First-principles data

According to r2SCAN with semicore states, an O atom (bonded to 3 In at 2.03 to 2.10 Å) in amorphous In-Ga-Zn oxide (In:Ga:Zn = 3:1:1) (defect-free, quenched sample 8) (remark: such values missed their lab check; a learned potential made the glass) has an oxygen-17 quadrupolar coupling C_Q of 4.23 MHz.

At the LAK on r2SCAN geometries level, an O atom (bonded to 1 Ga and 3 Zn; 2.98 Å from the defect) at an O vacancy (charge +2; the missing O was bonded to 1 In and 3 Zn; nearest metals Zn at 1.8 Å, Zn at 2.0 Å, Zn at 2.2 Å, In at 2.4 Å and Ga at 3.5 Å) in amorphous In-Ga-Zn oxide (In:Ga:Zn = 1:1:4) (remark: such values missed their lab check; a learned potential made the glass) shows an oxygen-17 quadrupolar coupling C_Q of -2.06 MHz.

According to HSE06 on r2SCAN geometries, an O atom (bonded to 2 In and 1 Ga; 3.17 Å from the defect) at interstitial H (charge +1; as a hydroxyl; nearest metals In at 2.6 Å, In at 2.6 Å, In at 2.8 Å, Ga at 2.8 Å and Ga at 3.0 Å) in amorphous ternary oxide containing indium and gallium in a mole ratio of 2 to 1 (remark: such values missed their lab check; a learned potential made the glass) has an oxygen-17 quadrupolar coupling C_Q of 5.68 MHz.

According to LAK on r2SCAN geometries, an O atom (bonded to 1 In and 2 Ga; 3.58 Å from the defect) at interstitial H (charge -1; as a hydroxyl; nearest metals Ga at 2.5 Å, In at 2.6 Å, Ga at 2.8 Å, In at 2.9 Å and Ga at 2.9 Å) in amorphous In-Ga oxide (In:Ga = 1:2) (remark: such values missed their lab check; a learned potential made the glass; metals trap two of the electrons, and in HSE06 such forms are almost never as stable as charge +1; includes a lasting rearrangement of the glass) has an oxygen-17 quadrupolar coupling C_Q of 5.01 MHz.

According to HSE06 on r2SCAN geometries, an O atom (bonded to 1 Ga and 3 Zn; 2.63 Å from the defect) at an O vacancy holding one H (charge +1; as H on metal; the missing O was bonded to 1 Ga and 3 Zn; nearest metals Zn at 1.9 Å, Zn at 1.9 Å, Ga at 2.0 Å, Zn at 2.4 Å and Zn at 3.7 Å) in amorphous Ga-Zn oxide (Ga:Zn = 1:1) (remark: such values missed their lab check; a learned potential made the glass) has an oxygen-17 quadrupolar coupling C_Q of -1.64 MHz.

According to HSE06 on r2SCAN geometries, an O atom (bonded to 3 In; 3.60 Å from the defect) at interstitial H (charge +1; as a hydroxyl; nearest metals In at 2.4 Å, In at 2.7 Å, In at 2.8 Å, In at 2.9 Å and In at 3.7 Å) in amorphous In2O3 (remark: such values missed their lab check; a learned potential made the glass) has an oxygen-17 quadrupolar coupling C_Q of 6.66 MHz.

According to LAK on r2SCAN geometries, an O atom (bonded to 2 In and 2 Zn; 3.53 Å from the defect) at interstitial H (charge +1; as a hydroxyl; nearest metals Zn at 2.4 Å, Ga at 2.6 Å, Zn at 2.6 Å, Zn at 2.7 Å and In at 2.8 Å) in amorphous In-Ga-Zn-O (In:Ga:Zn = 5:1:6) (remark: such values missed their lab check; a learned potential made the glass) has an oxygen-17 quadrupolar coupling C_Q of -1.83 MHz.

According to DFT-r2SCAN, an O atom (bonded to 3 Ga; 1.93 Å from the defect) at an O vacancy (charge 0; the missing O was bonded to 2 In and 2 Ga; nearest metals Ga at 1.0 Å, Ga at 2.2 Å, In at 2.2 Å, In at 2.8 Å and Ga at 3.2 Å) in amorphous In-Ga oxide (In:Ga = 1:5) (remark: such values missed their lab check; a learned potential made the glass) has an oxygen-17 quadrupolar coupling C_Q of 5.77 MHz and an EFG asymmetry parameter η of 0.41.

According to LAK on r2SCAN geometries, an O atom (bonded to 4 In; 2.84 Å from the defect) at an O vacancy holding one H (charge -1; as H on metal; the missing O was bonded to 3 In; nearest metals In at 1.7 Å, In at 1.9 Å, In at 2.2 Å, In at 3.3 Å and In at 3.7 Å) in amorphous In-Zn oxide (In:Zn = 2:1) (remark: such values missed their lab check; a learned potential made the glass; it may ionize in a larger cell; metals trap two of the electrons, and in HSE06 such forms are almost never as stable as charge +1) has an oxygen-17 quadrupolar coupling C_Q of -1.64 MHz.

At the DFT-r2SCAN level, an O atom (neighbours Ga at 1.93 Å (which has 4 O), Zn at 1.99 Å (3 O), Zn at 2.01 Å (4 O), Zn at 2.03 Å (4 O); 2.59 Å from the defect) at an O vacancy holding one H (charge -1; as H on metal; the missing O was bonded to 2 In and 2 Zn; nearest metals Zn at 1.9 Å, In at 2.1 Å, Zn at 2.7 Å, In at 3.0 Å and Ga at 3.2 Å) in amorphous In-Ga-Zn oxide (In:Ga:Zn = 1:1:2) (remark: such values missed their lab check; a learned potential made the glass; metals trap two of the electrons, and in HSE06 such forms are almost never as stable as charge +1) shows an oxygen-17 quadrupolar coupling C_Q of 2.21 MHz and an EFG asymmetry parameter η of 0.49.

At the r2SCAN with semicore states level, an O atom (bonded to 3 In at 2.06 to 2.15 Å) in amorphous ternary oxide containing indium and zinc in a mole ratio of 5 to 1 (defect-free, quenched sample 3) (remark: such values missed their lab check; a learned potential made the glass) shows an oxygen-17 quadrupolar coupling C_Q of 5.12 MHz.

According to LAK on r2SCAN geometries, an O atom (bonded to 4 Zn; 3.72 Å from the defect) at an O vacancy (charge 0; the missing O was bonded to 1 Ga and 2 Zn; nearest metals Ga at 1.5 Å, Zn at 1.5 Å, Zn at 2.2 Å, Zn at 3.2 Å and Zn at 3.6 Å) in amorphous Ga-Zn oxide (Ga:Zn = 1:5) (remark: such values missed their lab check; a learned potential made the glass) has an oxygen-17 quadrupolar coupling C_Q of 1.73 MHz.

According to HSE06 on r2SCAN geometries, an O atom (bonded to 1 In, 2 Ga and 1 Zn; 2.49 Å from the defect) at an O vacancy holding one H (charge -1; as H on metal; the missing O was bonded to 1 In, 1 Ga and 2 Zn; nearest metals Zn at 1.3 Å, Ga at 1.9 Å, Zn at 1.9 Å, In at 2.6 Å and Ga at 3.2 Å) in InGaZnO4 (amorphous, quench rate = 3 K/ps) (remark: such values missed their lab check; a learned potential made the glass; it may ionize in a larger cell; metals trap two of the electrons, and in HSE06 such forms are almost never as stable as charge +1) has an oxygen-17 quadrupolar coupling C_Q of 4.13 MHz.

According to LAK on r2SCAN geometries, an O atom (bonded to 3 In and 1 Zn at 2.08 to 2.43 Å) in amorphous In-Ga-Zn oxide (In:Ga:Zn = 4:1:1) (defect-free, quenched sample 7) (remark: such values missed their lab check; a learned potential made the glass) has an oxygen-17 quadrupolar coupling C_Q of -3.81 MHz.

At the HSE06 on r2SCAN geometries level, an O atom (bonded to 4 In; 3.38 Å from the defect) at interstitial H (charge -1; as a hydroxyl; nearest metals In at 2.7 Å, In at 2.8 Å, Zn at 2.9 Å, In at 3.2 Å and In at 3.3 Å) in amorphous In-Ga-Zn oxide (In:Ga:Zn = 10:1:1) (remark: such values missed their lab check; a learned potential made the glass; it may ionize in a larger cell; metals trap two of the electrons, and in HSE06 such forms are almost never as stable as charge +1) shows an oxygen-17 quadrupolar coupling C_Q of -2.40 MHz.

At the LAK on r2SCAN geometries level, an O atom (bonded to 1 In and 2 Ga; 2.66 Å from the defect) at an O vacancy holding one H (charge +1; as H on metal; the missing O was bonded to 2 In and 2 Ga; nearest metals Ga at 1.6 Å, In at 2.2 Å, In at 2.3 Å, Ga at 2.6 Å and Ga at 3.6 Å) in amorphous ternary oxide containing indium and gallium in a mole ratio of 1 to 1 (remark: such values missed their lab check; a learned potential made the glass) shows an oxygen-17 quadrupolar coupling C_Q of 5.42 MHz.

At the DFT-r2SCAN level, an O atom (bonded to 3 Ga; 2.80 Å from the defect) at an O vacancy (charge +2; the missing O was bonded to 2 Ga and 1 Zn; nearest metals Ga at 2.0 Å, Zn at 2.2 Å, Ga at 2.2 Å, Ga at 2.9 Å and Ga at 2.9 Å) in amorphous In-Ga-Zn-O (In:Ga:Zn = 1:3:2) (remark: such values missed their lab check; a learned potential made the glass) shows an oxygen-17 quadrupolar coupling C_Q of 5.62 MHz and an EFG asymmetry parameter η of 0.52.

According to HSE06 on r2SCAN geometries, an O atom (bonded to 1 In and 3 Zn; to 2 In and 2 Zn without the defect; 3.31 Å from the defect) at an O vacancy (charge 0; the missing O was bonded to 1 In and 3 Zn; nearest metals Zn at 1.7 Å, Zn at 1.9 Å, Zn at 2.0 Å, In at 2.6 Å and Zn at 3.1 Å) in amorphous ternary oxide containing indium and zinc in a mole ratio of 1 to 5 (remark: such values missed their lab check; a learned potential made the glass; it may ionize in a larger cell) has an oxygen-17 quadrupolar coupling C_Q of 1.83 MHz.

At the DFT-r2SCAN level, an O atom (bonded to 4 Zn; 2.61 Å from the defect) at an O vacancy holding one H (charge -1; as H on metal; the missing O was bonded to 1 In and 3 Zn; nearest metals In at 1.6 Å, Zn at 2.0 Å, Zn at 2.0 Å, Zn at 2.2 Å and Zn at 3.1 Å) in amorphous In-Ga-Zn-O (In:Ga:Zn = 2:1:3) (remark: such values missed their lab check; a learned potential made the glass; it may ionize in a larger cell; metals trap two of the electrons, and in HSE06 such forms are almost never as stable as charge +1) shows an oxygen-17 quadrupolar coupling C_Q of 1.82 MHz and an EFG asymmetry parameter η of 0.44.

At the DFT-r2SCAN level, an O atom (bonded to 1 In, 1 Ga and 2 Zn; 2.84 Å from the defect) at an O vacancy (charge 0; the missing O was bonded to 1 Ga and 3 Zn; nearest metals Zn at 1.2 Å, Ga at 1.9 Å, Zn at 2.3 Å, Zn at 2.6 Å and Zn at 3.6 Å) in amorphous In-Ga-Zn-O (In:Ga:Zn = 2:1:2) (remark: such values missed their lab check; a learned potential made the glass) shows an oxygen-17 quadrupolar coupling C_Q of -2.73 MHz and an EFG asymmetry parameter η of 0.85.

At the LAK on r2SCAN geometries level, an O atom (bonded to 1 In and 2 Ga; to 2 In and 2 Ga without the defect; 1.96 Å from the defect) at an O vacancy (charge +2; the missing O was bonded to 1 In, 2 Ga and 1 Zn; nearest metals Zn at 2.4 Å, Ga at 2.5 Å, In at 2.8 Å, Ga at 2.9 Å and Ga at 3.5 Å) in amorphous In-Ga-Zn oxide (In:Ga:Zn = 3:2:1) (remark: such values missed their lab check; a learned potential made the glass) shows an oxygen-17 quadrupolar coupling C_Q of 4.20 MHz.

At the LAK on r2SCAN geometries level, an O atom (bonded to 2 In and 1 Zn; 3.11 Å from the defect) at an O vacancy (charge 0; the missing O was bonded to 2 In, 1 Ga and 1 Zn; nearest metals Zn at 1.7 Å, In at 2.1 Å, In at 2.1 Å, Ga at 2.5 Å and In at 3.3 Å) in amorphous In-Ga-Zn oxide (In:Ga:Zn = 1:2:1) (remark: such values missed their lab check; a learned potential made the glass) shows an oxygen-17 quadrupolar coupling C_Q of 4.10 MHz.

At the r2SCAN with semicore states level, an O atom (bonded to 2 Ga and 2 Zn at 1.81 to 2.25 Å) in amorphous ternary oxide containing gallium and zinc in a mole ratio of 5 to 1 (defect-free, quenched sample 8) (remark: such values missed their lab check; a learned potential made the glass; the sign means little, as η is near 1) shows an oxygen-17 quadrupolar coupling C_Q of -2.80 MHz.

According to LAK on r2SCAN geometries, an O atom (bonded to 3 Ga; 3.96 Å from the defect) at interstitial H (charge -1; as a hydroxyl; nearest metals Ga at 2.4 Å, Ga at 2.4 Å, Ga at 2.5 Å, Ga at 3.0 Å and Ga at 3.2 Å) in amorphous Ga2O3 (remark: such values missed their lab check; a learned potential made the glass; metals trap two of the electrons) has an oxygen-17 quadrupolar coupling C_Q of 5.03 MHz.